First-principles data

DD-RSH-CAM run on rutile MgF2 in P42/mnm, Er on Mg's site finished: distance from the Er atom to its nearest neighbour, F (charge +1) = 2.14 Å, displacement of the Er atom from the lattice site (charge +1) = 0.01 Å, distance from the Er atom to its nearest neighbour, F (charge 0) = 2.18 Å, displacement of the Er atom from the lattice site (charge 0) = 0.01 Å, distance from the Er atom to its nearest neighbour, F (charge -1) = 2.16 Å, displacement of the Er atom from the lattice site (charge -1) = 0.40 Å
binary-encounter-Bethe (BEB) theory on G0W0 levels//ωB97X-D3(BJ) run on gaseous AlMe2(SiCl3), name: dimethyl(trichlorosilyl)aluminium (remark: this method missed its lab check) finished: peak total electron-impact ionization cross section = 23.0 Å²
ωB97M-V//r²SCAN+rVV10 run on m-HfO2(-111) chlorinated to 9.2 Cl per nm², ligand transfer Cl* + Hacac → acac* + HCl, which hands acac to a top Hf atom (originally bonded to 4 O and 3 Cl), 1.31 nm² cell (remark: not checked against measurements; a far lower form of the product probably exists; includes the strain of a crowded layer) finished: reaction energy (from the separated reactants to the separated products) = 0.23 eV, reaction energy (from the separated reactants to the adsorbed products, before desorption) = -0.12 eV, desorption energy of the gaseous product = 0.35 eV
transition-state theory on r²SCAN+rVV10 run on slab of Si(110) whose top-layer atoms are each capped with one H, etch step F2(g) → F (on the site's neighbour Si) + F (on the site's own Si), with the surface's Si-Si parted (the first reaction of F2 near the Si-Si back bond of (*Si)(*SiH)SiF2; once the site has reacted with 1 HF), 1.25 nm² cell (remark: this method missed its lab check on barriers; another bond may react more easily; the saddle may be that of another motion) finished: log10 of the rate of crossing the barrier in s⁻¹ (from the gas at 1 Torr, per free site, 25 °C) = 4.9, log10 of the rate of crossing the barrier in s⁻¹ (from the gas at 1 Torr, per free site, 250 °C) = 4.5, log10 of the rate of crossing the barrier in s⁻¹ (from the gas at 1 Torr, per free site, 600 °C) = 4.4
r²SCAN+rVV10 run on tetragonal HfO2:Mg,Ta (P42/nmc, 3.12% Mg and 6.25% Ta relative to all cations), stress-free, one quasi-random Hf29Ta2MgO64 cell finished: volume per cation site = 32.95 Å³
DD-RSH-CAM run on α-As2Te3, silver interstitial defect finished: distance from the Ag atom to its nearest neighbour, As (charge +1) = 2.69 Å
r²SCAN+rVV10 run on N-doped Mo(110)/bilayer graphene coincidence interface, most stable site, one solute atom per 1.12 nm², matched at 16:22 surface cells, rotated by 6.2°, graphene strained by -0.1% and -2.6% (remark: an idealized interface, with no sites tried inside the graphene) finished: shortest N-Mo distance from the solute = 1.95 Å, Bader charge of the N solute = -1.45 e, Hirshfeld magnetic moment of the N solute = 0.00 μB, Voronoi volume of the N solute = 10.6 Å³
rev-vdW-DF2 run on Al(CH3CH(CH2)CH3)(EtCp) adsorbed on Al-terminated Ni2Al3(10-11) (remark: an adsorbate's ring lies on the surface, and has nearly left its metal) finished: work function change on adsorption (one adsorbate per 1.93 nm²) = -0.19 eV, highest harmonic wavenumber of the adsorbate = 3008 cm-1